Calculations on RuCl3* dissociation to RuCl2* + Cl* at the (0001) surface of ruthenium with optB88-vdW//rev-vdW-DF2 (remark: this method puts whole depositions too far uphill) yield a reaction energy (each species adsorbed separately) of -0.86 eV.